Simulation summary

formula & space group & case & theory & remark & average electron effective mass [m_e] \\
\hline
hexagonal La2O3 & P-3m1 & - & PBE & doubtful & 1.50 \\
TiSi3O8 & P3 & at 1.5 GPa & r2SCAN & doubtful & 3.96 \\
ScYAl2O6 & P-3m1 & -0.8% biaxial strain in the (11-20) plane & PBEsol & - & 0.43 \\
Si8CGe7 & C2 & - & GFN1-xTB (tight binding) & - & 0.22 \\
ordered Ge0.3Si0.7 & Cm & - & RPBE & - & 0.27 \\
TiSiO4 & I-4 & - & LDA & doubtful & 3.65 \\
MoS2 & - & isolated sheet, +2.4% biaxial strain in its plane & PBE & - & 0.40 \\
AgCuCl2 & P3m1 & +2.4% biaxial strain in the (0001) plane & AM05 & - & 0.27 \\
ordered MgHf0.5Zr0.5O3 & P4/mmm & - & revTPSS & - & 0.24 \\
AsSbSe2Te & R3m & - & PBE+D3(BJ) & doubtful: the gap is so narrow that the bands may be inverted & 0.19 \\
Sn2Ge2Se5S3 & - & sheet, -1.2% biaxial strain in its plane & LDA & doubtful: the gap is so narrow that the bands may be inverted & 0.37 \\
Ta2O5 & Pmmn & +3% uniaxial strain along [001] & GLLB-SC & - & 0.68 \\